Q: What does r2SCAN+rVV10 give for Sc2 Se4 Sn1 (space group C2/m)?
A: The hole mass (at 12° from a) is 0.31 m_e, the hole mass (at 12° from the normal to the ab plane) is 0.82 m_e and the hole mass (along b) is 0.83 m_e.

Task: estimate the r2SCAN result for Au2 Zr1 (space group P6/mmm).
Answer: daylight through a 10 nm film 20 %, width of hyperbolic range 0.00 eV and mean interband ε2 from 800 to 2500 nm 33

Task: estimate the r2SCAN result for Ag2 Al2 Ca1 (space group I4/mmm).
Answer: width of hyperbolic range 0.00 eV and mean interband ε2 from 800 to 2500 nm 25

Q: What does r2SCAN give for K2 O4 Sn1 Zn1 (space group I-4)?
A: The hole mass (in the ab plane) is 2.9 m_e and the hole mass (along c) is 1.2 m_e.